La₃SbS₆ (P2₁) / a fit to the RPA's screening (on r2SCAN's bands) / reciprocal screening length 1.24 Å⁻¹
Al2(CN2)3 (R-3c) / DFT-HSE06 / calculated electronic band gap 4.2 eV